Calculated properties

With DFT-PBE, we obtain for TiSnBa2O6 in Fm-3m, cubic (-2% biaxial strain in the (001) plane) a density of 6.645 g/cm³, a mean distance to the nearest neighbour of 2.158 Å, a shortest distance from O to its first shell of neighbours of 1.955 Å, a longest distance from O to its first shell of neighbours of 2.129 Å and a strain normal to the (001) plane of 1.496 %. Calculations on α-germanium monotelluride in R3m, rhombohedral with DFT-PBEsol yield a density of 6.348 g/cm³, a mean distance to the nearest neighbour of 2.830 Å, a lattice constant a of 4.162 Å, a lattice constant c of 10.48 Å and a shortest distance from Ge to another atom of 2.830 Å. Measurements on it find a density of 6.2 g/cm³ (rhombohedral, low-temperature, experimental density) and a = 4.156, c = 10.663 Å (rhombohedral, hexagonal axes). With rev-vdW-DF2, we obtain for BaGeBr4 in P4/nmm, tetragonal a density of 4.640 g/cm³, a mean distance to the nearest neighbour of 2.884 Å, a lattice constant a of 5.497 Å, a lattice constant c of 12.55 Å and a mean distance from the Br site to its first shell of neighbours of 3.354 Å. With DFT-PBE, we obtain for In4Ga3As7 in R3m (R3m order with 43% unlike pairs) a density of 5.210 g/cm³, a mean distance to the nearest neighbour of 2.559 Å, a lattice constant a of 4.249 Å and a lattice constant c of 72.95 Å. Calculations on Pb4Zr4C5Ge3 in P3m1, trigonal with rev-vdW-DF2 yield a density of 7.194 g/cm³, a mean distance to the nearest neighbour of 2.381 Å, a lattice constant a of 3.781 Å, a lattice constant c of 27.43 Å and a mean distance from the Zr site to its 4 nearest neighbours of 2.422 Å. Calculations on eta-InCu2 with DFT-PBE yield a density of 8.606 g/cm³, a mean distance to the nearest neighbour of 2.620 Å, a lattice constant a of 4.471 Å, a lattice constant c of 5.393 Å and a mean distance from the Cu site to its first shell of neighbours of 2.838 Å. When InCu2 (P63/mmc) is measured, a = 4.27, c = 5.24 Å (NiAs type, composition may deviate from nominal). Calculations on AlW4C3 in P63/mmc, hexagonal with DFT-PBE yield a density of 13.73 g/cm³, a mean distance to the nearest neighbour of 2.225 Å, a lattice constant a of 3.063 Å, a lattice constant c of 23.77 Å and a mean distance from the W site to its first shell of neighbours of 2.165 Å. Calculations on Al4PSb3 in Cm with DFT-PBEsol yield a density of 3.896 g/cm³, a mean distance to the nearest neighbour of 2.527 Å, a lattice constant a of 15.71 Å, a lattice constant b of 4.224 Å, a lattice constant c of 7.314 Å and a β of the conventional cell of 117.7 °. With DFT-PBEsol, we obtain for GaInAsSb in R3m, rhombohedral a density of 5.571 g/cm³, a mean distance to the nearest neighbour of 2.549 Å, a lattice constant a of 4.316 Å, a lattice constant c of 21.13 Å and a mean distance from the As site to its 4 nearest neighbours of 2.596 Å. Calculations on cubic PTO (started as Pmmm) with DFT-PBE yield a density of 8.064 g/cm³, a mean distance to the nearest neighbour of 2.148 Å, a lattice constant a of 3.966 Å and a shortest distance from Pb to another atom of 2.805 Å. Experiment gives PbTiO3 (Pm-3m) a = 3.961 Å (cubic perovskite). Experiment gives PbTiO3 (macedonite, tetragonal, P4mm) a density of 7.82 g/cm³ (natural mineral). With rVV10, we obtain for Ge2Al2O5 in P-3m1, trigonal a density of 4.500 g/cm³, a mean distance to the nearest neighbour of 2.087 Å, a lattice constant a of 3.020 Å, a lattice constant c of 13.04 Å and a mean distance from the Al site to its 3 nearest neighbours of 1.856 Å. Calculations on AlIn2Sb3 in Cc, monoclinic with DFT-PBEsol yield a density of 5.262 g/cm³, a mean distance to the nearest neighbour of 2.720 Å, a lattice constant a of 7.831 Å, a lattice constant b of 13.57 Å, a lattice constant c of 7.833 Å and a β of the conventional cell of 109.4 °. With DFT-r2SCAN, we obtain for LaB6 (lanthanum hexaboride) in Pm-3m, cubic (-0.75% uniaxial strain along [001]) a density of 4.758 g/cm³, a mean distance to the nearest neighbour of 1.854 Å, a shortest distance from La to its first shell of neighbours of 3.041 Å, a longest distance from La to its first shell of neighbours of 3.050 Å and a mean transverse strain of 0.036 %. As measured, unstrained LaB6 (cubic, Pm-3m) has a density of 4.76 g/cm³ (298 K). With DFT-PBE, we obtain for BiPb2NbO6 in Pmm2 a density of 7.612 g/cm³, a mean distance to the nearest neighbour of 2.093 Å, a lattice constant a of 3.955 Å, a lattice constant b of 8.047 Å, a lattice constant c of 5.568 Å and a mean distance from the Bi site to its 5 nearest neighbours of 2.305 Å. Calculations on Cs2BaSi4 in Ima2 with DFT-PBE yield a density of 3.396 g/cm³, a mean distance to the nearest neighbour of 2.882 Å, a lattice constant a of 10.71 Å, a lattice constant b of 20.13 Å, a lattice constant c of 9.354 Å and a mean distance from the Cs site to its first shell of neighbours of 3.829 Å. Calculations on PbCO3 (lead carbonate) in R3m, rhombohedral with DFT-PBE yield a density of 6.364 g/cm³, a mean distance to the nearest neighbour of 1.553 Å, a lattice constant a of 5.246 Å, a lattice constant c of 8.776 Å and a mean distance from the Pb site to its 9 nearest neighbours of 2.739 Å. When PbCO3 (cerussite, Pnma) is measured, the density is 6.55 g/cm³ (from specific gravity).